Computed values

According to r²SCAN, Sc8Ni2Ag (space group C2/m) has an electronic density of states at the Fermi level N(E_F) of 0.78 per eV per atom.
At the r²SCAN level, Ba2AuScO6 (space group R-3m) shows a minimum gold–oxygen bond distance d_min of 1.99 Å, a minimum scandium–oxygen bond distance d_min of 2.02 Å and a minimum barium–oxygen bond distance d_min of 2.86 Å.
At the r²SCAN level, B2 YbIr shows a bulk modulus K of 135 GPa.
At the HSE level, CsRbSiSe3 (space group C2/m) shows a calculated smallest valence-to-conduction band separation at the same k-point of 3.21 eV and a calculated band gap in the presence of spin-orbit coupling of 3.06 eV.
According to r²SCAN, Ag1 N2 Zr4 (space group Cmcm) has a real permittivity ε′ at 633 nm of 1.2 and an imaginary part of the dielectric constant at a wavelength of 633 nm of 18.
At the r2SCAN+rVV10 level, K1 Li3 Se6 Th2 (space group C2/m) shows an electron effective mass for density of states calculations of 1.4 mₑ, a CB effective density of states at 300 K of 4.2e+19 cm⁻³, an energy of the next conduction band above the lowest one of 0.30 eV, an effective hole mass of 1.8 mₑ, a hole density-of-states effective mass of 3.8 mₑ and a hole effective density of states (Nv) at 300 K of 1.9e+20 cm⁻³.
At the r²SCAN level, Ba2NbO(PO4)2F (space group P21) shows a barium 5p occupation number per atom of 6.0, an occupied Ba 5p band centre relative to the VBM of -9.88 eV, a niobium 4d occupation number per atom of 2.5, an occupied Nb 4d band centre relative to the VBM of -3.78 eV, a phosphorus 3p occupation number per atom of 1.0 and an occupied P 3p band centre relative to the VBM of -4.57 eV.
According to r²SCAN, Ta2PtC (space group R-3m) has an imaginary dielectric function ε_2 (interband only) at 0.5 eV of 35, an imaginary dielectric function ε_2 (interband only) at 0.75 eV of 38, an imaginary dielectric function ε_2 (interband only) at 1 eV of 42, an imaginary dielectric function ε_2 (interband only) at 1.25 eV of 26, an imaginary dielectric function ε_2 (interband only) at 1.5 eV of 22 and an imaginary dielectric function ε_2 (interband only) at 2 eV of 21.
At the r²SCAN level, Al1 Ba1 Sn2 (space group Cmcm) shows an electronic density of states at the Fermi level N(E_F) of 0.37 per eV per atom.
At the r²SCAN level, O9 Ra3 Y4 (space group R32) shows a ⟨V_Bader⟩(Ra) of 28.8 Å³, a ⟨V_Bader⟩(Y) of 12.7 Å³ and a ⟨V_Bader⟩(O) of 15.9 Å³.
According to r²SCAN, Pt4 Ti11 Zn9 (space group Cmmm) has a volume per atom of 15.7 Å3/atom.
At the r2SCAN shifted to the HSE06 gap level, LaAlH6 (space group R-3m) shows an ordinary refractive index at 589 nm of 2.36 and a RI at 589 nm (along c) of 2.39.
According to r2SCAN+rVV10, rocksalt gadolinium monoarsenide has a wavelength of the reflectance dip of 440 nm and a reflectance at the dip of 33 %.
According to r²SCAN, Be2 F6 Sr1 (space group C2/c) has a minimum beryllium–fluorine bond distance d_min of 1.51 Å and a minimum strontium–fluorine bond distance d_min of 2.44 Å.
According to r²SCAN, Hf5 N2 (space group C2/c) (remark: metallic, and in good metals electrons carry most of the heat) has a Pugh's ratio B/G of 1.98, a longitudinal speed of sound of 4.69 km/s, a speed of sound (transverse waves) of 2.58 km/s, a mean sound speed of 2.87 km/s, a T_D of 336 K and a κ_ph,min of 0.85 W m⁻¹ K⁻¹.
At the r2SCAN+U+rVV10 level, Br5 Cu1 K1 V1 (space group C2/c) shows a T_C of 33 K, a magnetic transition temperature from mean-field theory (MFT) of 41 K, an asymptotic Curie temperature of 41 K, a spin wave (SW) bandwidth W_SW of 16 meV, a spin-wave stiffness constant D of 81 meV Å² and a micromagnetic exchange stiffness of 0.29 pJ/m.
At the r²SCAN level, Hf3ZrZn8 (space group P3m1) shows an average Hf Bader charge of 1.07 e, an average Zr Bader charge of 1.12 e and an average Zn Bader charge of -0.54 e.
According to r2SCAN+SOC, Br6 Cs1 P1 Tl2 (space group R3m) has an electronic band gap at the r2SCAN+SOC level of 2.32 eV.
At the r²SCAN level, Cr5 Mo4 (space group I4/mmm) shows a highest spin moment in any atom-centred sphere of 2.67 μ_B.
At the r²SCAN level, Ba5 Mg4 Zn1 (space group P4/mmm) shows an electric field gradient V_zz at Zn of -0.04 ×10²¹ V/m², an asymmetry parameter η of the Zn EFG tensor of 0.00, an abs(C_Q) for Zn of 0.120 MHz and a maximum zinc nuclear quadrupole resonance (NQR) frequency of 0.036 MHz.
According to r²SCAN, La2 O1 S2 (space group Pnma) has an average La Bader charge of 2.01 e, an average O Bader charge of -1.35 e and an average S Bader charge of -1.34 e.
According to r²SCAN, Rb2SnO3 (space group Cmcm) has a ΔE_f of -1.76 eV per atom.
According to r²SCAN, LaNi4Ga (space group Cmmm) (remark: metallic, and in good metals electrons carry most of the heat) has an electronic contribution to the thermal conductivity at 300 K (Wiedemann–Franz law) of 38 W m⁻¹ K⁻¹, a Pugh's ratio B/G of 2.36, a longitudinal speed of sound of 5.08 km/s, a speed of sound (transverse waves) of 2.64 km/s, a mean sound speed of 2.96 km/s, a T_D of 360 K and a κ_ph,min of 0.97 W m⁻¹ K⁻¹.
According to r²SCAN, As1 C1 Sc3 (space group Cmcm) (remark: metallic, and in good metals electrons carry most of the heat) has a Pugh's ratio B/G of 1.46, a longitudinal speed of sound of 6.97 km/s, a speed of sound (transverse waves) of 4.17 km/s, a mean sound speed of 4.61 km/s, a T_D of 531 K and a κ_ph,min of 1.3 W m⁻¹ K⁻¹.
According to r2SCAN+rVV10, C6H16Br2GeP2 (space group C2/c) has an electric field gradient V_zz at Br of 20.4 ×10²¹ V/m², an asymmetry parameter η of the Br EFG tensor of 0.05, an abs(C_Q) for Br of 153 MHz and a maximum bromine nuclear quadrupole resonance (NQR) frequency of 76.3 MHz.
At the r²SCAN level, Fe3 Si2 Y1 (space group P63/mmc) shows a d ln μ/d ln V of the magnetic moment μ of 0.98 and an incompressibility K of 121 GPa.
At the r2SCAN+rVV10 shifted to the HSE06 gap level, K3NbSe4 (space group Pnma) shows a refractive index for 589 nm light polarised parallel to the a-axis of 2.42, a refractive index at 589 nm for light polarized along b of 2.47 and a RI at 589 nm (along c) of 2.40.
According to r²SCAN, V4CoGaC2 (space group P-6m2) has a ΔE_f of -0.44 eV per atom.
According to r²SCAN, Ba1 K6 O4 (space group P63mc) has a ΔE_f of -1.42 eV per atom.
At the r²SCAN level, Ni4 Pt5 (space group C2/m) shows a volume per atom of 13.4 Å3/atom.
At the HSE level, Al1 Ca2 F8 In1 (space group P2/m) shows a calculated smallest valence-to-conduction band separation at the same k-point of 3.58 eV and a calculated band gap in the presence of spin-orbit coupling of 3.12 eV.
At the r²SCAN level, Hf2 Zr1 (space group Cmcm) shows a N_5d(E_F) of Hf in states/(eV·Hf atom) of 0.51 and a N_4d(E_F) of Zr in states/(eV·Zr atom) of 0.65.